{"compound": "CdHg3Te4", "space_group": "P-4m2", "method": "revTPSS", "volume [Å³ per atom]": 35.5}
{"compound": "AgAl5", "space_group": "P-3m1", "method": "EAM (force field)", "shear modulus (Hill average) [GPa]": 27.66, "Young's modulus (Hill average) [GPa]": 75.06, "elastic constant C11 [GPa]": 127.5, "elastic constant C12 [GPa]": 69.75, "elastic constant C13 [GPa]": 65.57, "elastic constant C33 [GPa]": 128.5}
{"compound": "Hf2TaV3N6", "space_group": "R32", "method": "r²SCAN+SOC", "formation energy [eV per atom]": -1.30}
{"compound": "CaCuAl", "space_group": "P-6m2", "method": "DFT-PBEsol", "longitudinal speed of sound in a polycrystal [km/s]": 4.819, "transverse speed of sound in a polycrystal [km/s]": 2.522, "elastic Debye temperature [K]": 305.9}
{"compound": "LaCuS2", "space_group": "P3m1", "system": "under +0.75% shear between [0001] and [1-100]", "method": "DFT-r2SCAN", "lowest optical phonon at the zone centre (negative if imaginary) [cm⁻¹]": 50.36}
{"compound": "SrSbS2Cl", "space_group": "C2/m", "method": "DFT-r2SCAN", "mean distance from the Sb site to its 5 nearest neighbours [Å]": 2.762}
{"compound": "Pd2Cd5Cu", "space_group": "Cmmm", "system": "with the lattice vectors of Pd2Cd5Au", "method": "DFT-HSE06", "calculated band gap [eV]": 0.00}
{"compound": "BiMoN3", "space_group": "Cmcm", "method": "DFT-HSE06", "remark": "doubtful: two programs disagree under PBEsol", "formation energy [eV per atom]": 0.34}
{"compound": "CdHgZn2Te4", "space_group": "I-4", "method": "r²SCAN-L", "remark": "doubtful: it includes the strain energy of another functional's geometry", "formation energy [eV per atom]": -0.43}
{"compound": "CaZn2SiGe", "space_group": "Cmcm", "method": "DFT-HSE06", "calculated band gap [eV]": 0.00}
{"compound": "YIr3B2", "space_group": "P6/mmm", "method": "DFT-PBEsol", "formation energy [eV per atom]": -0.70}
{"compound": "TaNi4Al5", "space_group": "P4/mmm", "method": "SevenNet-0 (machine-learned potential)", "volume [Å³ per atom]": 13.0}